| Crystal | Symmetry | Theory | Calculated Eg (direct) [eV] |
|---|---|---|---|
| MoTeSe | P3m1, trigonal | DFT-HSE06 | 0.30 |
| CoMnO3(OH) | Pm, monoclinic | DFT-r2SCAN | 0.85 |
| TaSbO3 | P-1 | DFT-HSE06 | 2.08 |
| Cs34Sr7S24 | P1, triclinic | DFT-HSE06 | 2.90 |
| Rb2LaIO6 | Fm-3m, cubic | DFT-PBE | 2.05 |
| KLi4Br5 | I-4 | DFT-r2SCAN | 5.29 |
| CsRbV2H6 | P-6m2, hexagonal | DFT-HSE06 | 3.68 |
| BiBr3 | P63/mmc, hexagonal | DFT-HSE06 | 3.83 |